Q: What does r2SCAN give for a zinc interstitial (Zn<sub>i</sub>) in diamond-cubic Ge [Fd-3m] (charge state q = 0)?
A: The distance from Zn to Ge (the 4 nearest Ge) is 2.56 Å and the distance from Zn to Ge (the 5th to 10th nearest Ge) is 2.88 Å.